First-principles data

[r2SCAN+rVV10] Ag2AsO6V [P-1]: density = 5.72 g/cm³, energy above competing phases = 6 meV/atom, cohesive energy = 4.60 eV/atom
[r2SCAN+rVV10] AuCrSeS [R3m]: density = 7.31 g/cm³, energy above competing phases = 14 meV/atom, cohesive energy = 3.96 eV/atom